1. (Mg, Nb) co-doped BaTiO₃ perovskite (1 Mg and 2 Nb on Ti sites per 8 f.u.), most favorable arrangement found, cell and ions relaxed, space group Cm (No. 8), referred to pseudo-cubic axes a ≤ b ≤ c: PBEsol on r²SCAN+rVV10 geometries (remark: not checked against measurements) mean Born effective charge of O along a -2.95 e, mean Born effective charge of O along b -2.87 e, mean Born effective charge of O along c -2.87 e